{"formula": "monolayer SnSe on Sn(101)", "xc": "r2SCAN+rVV10 with HSE06 band edges", "remark": "this method failed a lab check: a barrier's change between two contacts, against spectra", "electron barrier height [eV]": 0.822, "hole barrier height [eV]": 0.723}
{"formula": "ZrIr₃ (110) [Pm3̄m]/AgIn₅Se₈ (001) [P4̄2m]", "xc": "r2SCAN+rVV10", "remark": "this method failed a lab check: work of separation", "work per unit area to separate the interface into two free surfaces [J m-2]": 2.37}
{"formula": "Sc₃Si₅–InGaP₂ (110) interface", "xc": "r2SCAN with HSE06 band edges", "remark": "this method failed a lab check: a barrier's change between two contacts on one III–V crystal; this method failed a lab check: a barrier's change between two nitrides or other such compounds on Si or Ge", "electron barrier height [eV]": 0.765, "hole barrier height [eV]": 0.969}
{"formula": "film of NdN (100) [Fm3̄m] on SrO (100) [Fm3̄m]", "xc": "r2SCAN+rVV10 with HSE06 band edges", "remark": "4f levels left out", "ΔEv (NdN relative to SrO) [eV]": 2.51, "ΔEc (NdN relative to SrO) [eV]": -1.77}
{"formula": "Y2MnC4", "sg": "Ibam", "xc": "DFT (r2SCAN)", "formation energy from the elements [eV atom⁻¹]": -0.36}
{"formula": "film of TlAlF₄ (001) [P4/mmm] on CaWO₄ (001) [I4₁/a]", "xc": "r2SCAN+rVV10 with HSE06 band edges", "ΔEv (TlAlF₄ relative to CaWO₄) [eV]": 1.45, "ΔEc (TlAlF₄ relative to CaWO₄) [eV]": 1.13}
{"formula": "GaN–Ti₀.₇La₀.₃O₁.₈₅ interface", "xc": "r2SCAN with hybrid band edges", "remark": "a learned potential made the glass", "ΔEv (barrier for holes from GaN into Ti₀.₇La₀.₃O₁.₈₅) [eV]": 0.799}
{"formula": "P63/mmc Ti(0001) on P42/nmc HfO2(100), fit 4", "xc": "r2SCAN+rVV10", "remark": "this method failed a lab check: work of separation", "work per unit area to separate the interface into two free surfaces [J m-2]": 2.54}